HSE06+D3 run on CH4 in I-43m, at 1 GPa finished: mean NN distance = 1.087 angstrom, shortest C–neighbor distance in the first coordination shell = 1.087 angstrom, longest C–X distance (X = first-shell neighbor) = 1.087 angstrom
DFT (PBEsol) run on CdZn5STe5 in Cm finished: bulk modulus B = 51 GPa